formula	symmetry	case	method	remark	result
orthorhombic sodium plutonium oxide (Na₃PuO₄)	Fmmm	(001)-plane biaxial strain: +2.4%	r2SCAN meta-GGA	doubtful	calculated band gap Eg 0.0 eV
AgCoCu2Al6	P3m1	-	r2SCAN meta-GGA	-	formation energy from the elements -0.2 eV/atom
C10H10Cl2CdN6O2	P-1	-	HSE06+D3(BJ)	-	calculated band gap Eg 3.8 eV
orthorhombic copper indium aluminum selenide (Cu₂InAlSe₄)	Aem2	-	r2SCAN0	doubtful: it includes the strain energy of another functional's geometry	relative energy E_rel (reference: I4̄2m ordering) 39.89 meV per atom
monoclinic LaLuCl₂Br₄	C2	-	optB88-vdW	-	harmonic mean of the directional hole effective masses 1.481 m_e
orthorhombic C₂Cl₄N₃P	Cmcm	P = 4 GPa	r2SCAN+D3(BJ)	-	lowest zone-centre optic mode frequency (negative when imaginary) 44.63 cm-1
Li3NpS4	Fmmm	-	GGA-PBEsol	-	ρ_calc 4.491 g/cm³; average distance from each atom to its closest neighbor 2.537 Å; a 7.413 Å; cell length b 10.23 Å; c 15.06 Å; average S-site bond length (6 nearest neighbors) 2.614 Å
cubic As₄PbS₈	F4̄3m	P = 4.5 GPa	TASK	doubtful: so small a gap may close between the k-points	median photon energy of the optical transitions 4.038 eV
orthorhombic In₂TeS	Ima2	-	r2SCAN meta-GGA	-	formation energy from the elements -0.5 eV/atom
tetragonal Fe-Co-Pd compound FeCoPd₆	P4/mmm	P = 7.5 GPa	GGA-PBEsol	-	volumetric strain -3.357 %
monoclinic potassium aluminum sulfide (KAlS₂)	C2	-	HSE06 hybrid DFT	-	conduction-band effective mass 0.38 m_e
orthorhombic vanadium tungsten oxide (VW₃O₈)	Immm	-2.4% [001] uniaxial strain	r2SCAN meta-GGA	-	DOS near EF (about ±0.4 eV) 0.320 states/eV per atom; spin polarisation near the Fermi level -19.43 %; maximum spin magnetic moment on a single atom 1.804 μ_B; E_strain 11.12 meV per atom; applied uniaxial stress (σ > 0 for tension) -13.32 GPa